First-principles data

Cr4InGeN2 in P-6m2, no. 187 | r2SCAN | average Bader charge of Cr: 1.10 e | average Bader charge of In: -0.43 e | average Bader charge of Ge: -0.72 e | average Bader charge of N: -1.63 e
LaAg6Sn6 in Immm | r2SCAN | average Bader charge of La: 1.40 e | average Bader charge of Ag: -0.21 e | average Bader charge of Sn: -0.02 e